{"compound": "HfZrSi4", "space_group": "Amm2", "method": "r2SCAN meta-GGA", "remark": "metallic, and in good metals electrons carry most of the heat", "bulk over shear modulus": 1.31, "longitudinal sound speed [km/s]": 6.47, "transverse sound speed [km/s]": 3.98, "mean sound speed [km/s]": 4.39, "Debye temperature [K]": 514, "minimum lattice thermal conductivity [W/(m K)]": 1.2}
{"compound": "C4H6ClLiO6", "space_group": "P-1", "method": "r²SCAN+rVV10", "bulk over shear modulus": 2.34, "longitudinal sound speed [km/s]": 3.70, "transverse sound speed [km/s]": 1.93, "mean sound speed [km/s]": 2.16, "Debye temperature [K]": 300, "minimum lattice thermal conductivity [W/(m K)]": 0.92}
{"compound": "Ba2MgMo4O10(SeO3)4", "space_group": "P1", "method": "r²SCAN+U", "bulk over shear modulus": 2.09, "longitudinal sound speed [km/s]": 4.19, "transverse sound speed [km/s]": 2.27, "mean sound speed [km/s]": 2.53, "Debye temperature [K]": 304, "minimum lattice thermal conductivity [W/(m K)]": 0.79}
{"compound": "Ta3Nb2Al", "space_group": "Cmmm", "method": "r2SCAN meta-GGA", "remark": "metallic, and in good metals electrons carry most of the heat", "bulk over shear modulus": 2.89, "longitudinal sound speed [km/s]": 4.72, "transverse sound speed [km/s]": 2.30, "mean sound speed [km/s]": 2.58, "Debye temperature [K]": 295, "minimum lattice thermal conductivity [W/(m K)]": 0.77}
{"compound": "La2MgAl3", "space_group": "P6_3/mmc", "method": "r2SCAN meta-GGA", "remark": "metallic, and in good metals electrons carry most of the heat", "bulk over shear modulus": 1.32, "longitudinal sound speed [km/s]": 5.28, "transverse sound speed [km/s]": 3.25, "mean sound speed [km/s]": 3.58, "Debye temperature [K]": 372, "minimum lattice thermal conductivity [W/(m K)]": 0.80}
{"compound": "Cu3AgZn4", "space_group": "P4/mmm", "method": "r2SCAN meta-GGA", "remark": "metallic, and in good metals electrons carry most of the heat", "bulk over shear modulus": 3.78, "longitudinal sound speed [km/s]": 4.41, "transverse sound speed [km/s]": 1.95, "mean sound speed [km/s]": 2.20, "Debye temperature [K]": 277, "minimum lattice thermal conductivity [W/(m K)]": 0.83}
{"compound": "TiNb4C4", "space_group": "I4/m", "method": "r2SCAN meta-GGA", "remark": "metallic, and in good metals electrons carry most of the heat", "bulk over shear modulus": 1.53, "longitudinal sound speed [km/s]": 7.87, "transverse sound speed [km/s]": 4.65, "mean sound speed [km/s]": 5.16, "Debye temperature [K]": 665, "minimum lattice thermal conductivity [W/(m K)]": 1.8}
{"compound": "bismuth monosulfide", "space_group": "P-3m1", "method": "r²SCAN+rVV10", "remark": "metallic, and in good metals electrons carry most of the heat", "bulk over shear modulus": 1.96, "longitudinal sound speed [km/s]": 2.88, "transverse sound speed [km/s]": 1.59, "mean sound speed [km/s]": 1.77, "Debye temperature [K]": 174, "minimum lattice thermal conductivity [W/(m K)]": 0.37}